Compound  Symmetry  Method  Remark  Result
Mg2NiSO3  Amm2  TPSS  doubtful: it includes the strain energy of another functional's geometry  energy of mixing from Mg2NiO4 and Mg2NiS4 in the Cmmm structure -13.24 meV/atom
SrIr2CuGa4  R-3m  DFT-PBEsol  -  lowest optical phonon at the zone centre (negative if imaginary) 54.09 cm⁻¹